First-principles data

## clean MgO(100) slab, surface Mg atom (bonded to 5 O, and to O of the adsorbate; 0.1 Å above the adsorbate-free surface's top heavy atom; one of 2 alike) beside reacted acetic acid (split into C2H3O2 (on Mg) and H (on O)), adsorbed at a surface density of 0.71 × 10¹⁴ per cm²
r2SCAN ΔSCF on r2SCAN+rVV10 geometries results
remark: other products may be lower
XPS chemical shift of Mg 2p3/2 from the substrate component: 0.64 eV
initial-state component of the Mg 2p3/2 binding energy shift with respect to the substrate line: 0.38 eV
final-state (screening) contribution to the Mg 2p3/2 binding energy shift from the substrate line: 0.26 eV